amorphous Si<sub>3</sub>N<sub>4</sub> film surface with NH<sub>2</sub> and NH site densities of 4.3 and 4.3 nm⁻², respectively, tricarbonyl(cycloheptatriene)molybdenum adsorbed on a full inhibitor layer of acetic acid (bound by AcOH + NH2* → C2H3O2* + NH3; 4.3 per nm²), cell footprint 1.16 nm² by rev-vdW-DF2//r2SCAN+rVV10 (remark: not checked against measurements; one patch of a glass that a learned potential made; the slab has a lower form) → molecular adsorption energy (negative if bound) -0.76 eV
amorphous SiO2 with 4.1 OH per nm², 1,2,4-triazole adsorbed, 1.45 nm² cell by rev-vdW-DF2//r2SCAN+rVV10 (remark: not checked against measurements; one patch of a glass that a learned potential made; the slab has a lower form) → molecular adsorption energy (negative if bound) -1.18 eV
bare W(110), tetrakis(dimethylamido)hafnium adsorbed on a full inhibitor layer of pyridine (bound by pyridine → C5H4N* + ½ H2; 4.7 per nm²), 1.48 nm² cell by r2SCAN+rVV10 (remark: not checked against measurements) → molecular adsorption energy (negative if bound) -0.69 eV
pristine TiN(100), RuO4 adsorbed on a full inhibitor layer of butanal (bound by butanal → C4H7O* + ½ H2; 5.6 per nm²), cell footprint 1.78 nm² by r2SCAN+rVV10 (remark: not checked against measurements; the adsorbed precursor is ionized, so this holds only at about one per cell) → molecular adsorption energy (negative if bound) -1.06 eV
amorphous Al<sub>2</sub>O<sub>3</sub> with 7.2 OH per 100 Å² of surface, bis(dimethylamino)dimethylsilane adsorbed, cell footprint 1.11 nm² by rev-vdW-DF2//r2SCAN+rVV10 (remark: not checked against measurements; one patch of a glass that a learned potential made; the slab has a lower form) → molecular adsorption energy (negative if bound) -1.26 eV
clean (0001) facet of Ru, HfCl4 adsorbed on a full inhibitor layer of pentanenitrile (bound by BuCN → C5H8N* + ½ H2; 2.5 per nm²), cell footprint 1.57 nm² by optB88-vdW//r2SCAN+rVV10 (remark: not checked against measurements; the inhibitors move aside, over an unknown barrier) → molecular adsorption energy (negative if bound) -2.16 eV
amorphous WO<sub>3</sub> with 4.1 × 10¹⁴ OH/cm² (model of W native oxide), H2 adsorbed, cell footprint 1.46 nm² by rev-vdW-DF2//r2SCAN+rVV10 (remark: not checked against measurements; one patch of a glass that a learned potential made) → molecular adsorption energy (negative if bound) -0.09 eV
amorphous Ta<sub>2</sub>O<sub>5</sub> with 4.7 OH per 100 Å² of surface, tetrakis(dimethylamido)hafnium adsorbed on a full inhibitor layer of bis(dimethylamino)dimethylsilane (bound by SiMe2(NMe2)2 + H* → SiC4H12N* + C2H7N; 3.1 per nm²), less one molecule per cell,, cell footprint 1.27 nm² by optB88-vdW//r2SCAN+rVV10 (remark: not checked against measurements; one patch of a glass that a learned potential made; the slab has a lower form) → molecular adsorption energy (negative if bound) -1.12 eV